Simulation summary

* CuFeSiO4 in I-4: r2SCAN+U largest atom-resolved magnetic moment 3.74 Bohr magnetons, spontaneous magnetization 0.68 T, energy of the lowest non-ferromagnetic order relative to the ferromagnetic state 8 meV per magnetic atom
* MnPd2F6 in Aea2: r2SCAN+U noncollinear (NCL) energy gain ΔE vs. the lowest collinear (CL) state 0.0 meV per magnetic atom, frozen-geometry noncollinear (NCL) energy gain 0.0 meV per magnetic atom, stabilisation energy of non-coplanar magnetic order with respect to the lowest-energy planar or collinear order 0.0 meV per magnetic atom, energy gain of the lowest magnetic state found (collinear or noncollinear) over the trial's own order 0.0 meV per magnetic atom, m_net per magnetic atom (spins free to rotate) 0.00 Bohr magnetons, magnetisation with non-collinear order allowed 0.00 T
* Mg2VF6 in P42/mnm: r2SCAN+U ΔEf -3.56 eV per atom
* YMn3O5 in P21/m: r2SCAN meta-GGA ΔEf -2.50 eV per atom